Within r2SCAN+rVV10, AlMe2Cl adsorbed on Ru(0001), with a full layer of H in fcc hollows (adsorbed without dissociation, 0.99/nm²) is found to have a shortest nonbonded distance from adsorbate Al to surface Ru of 3.58 Å and a largest change in Al-Cl bond length on adsorption of 0.026 Å.